1. MgIn2Se4 (I-42m), -0.8% biaxial strain in the (110) plane: PBEsol cell volume per atom 27.4 Å³ per atom
2. W$_{2}$PtPd$_{3}$ intermetallic (Pmm2): EAM (force field) cell volume per atom 16.1 Å³ per atom